DFT results

TASK predicts that Te substituting for Se in HgZnSSe (space group P2221) (25% Te) has a theoretical widest gap near the Fermi level of 1.014 eV and a theoretical gap between filled and empty levels of 1.014 eV.
DFT-PBEsol predicts that the tetragonal MoRh (110) surface (space group P4/mmm) (thickness t = 7.7 Å) has a work function of 4.62 eV.
DFT-PBEsol predicts that the (010) surface of Y6RuRh5 (space group Cmmm) (7.2 Å film) has a surface energy of 1.50 J/m2.
MACE-MPA-0 (machine-learned potential) gives the (110) surface of Sc4Te4Se (space group C2/m) (15.1 Å film) a surface energy of 0.83 J/m2.
hybrid DFT (HSE06) predicts that I substituting for Te (next to 1 Al and 2 In) in AgIn4AlTe8 (space group P-42m) (6.25% I) has a theoretical widest gap near the Fermi level of 0.961 eV and a theoretical gap between filled and empty levels of 0.000 eV.
DFT (r2SCAN) gives the orthorhombic Nb2W2Mo (110) surface (space group Fmm2) (thickness t = 7.8 Å) a theoretical band gap of 0.00 eV.
DFT (r2SCAN) predicts that triclinic Cd4As5P3 (space group P1) has a volume of 26.0 Å³/atom.
DFT-PBEsol predicts that Si substituting for In in Ti4AuInN2 (space group P-6m2) (1 in 4) has a density of states within about 0.4 eV of the Fermi level of 0.511 states/eV per atom.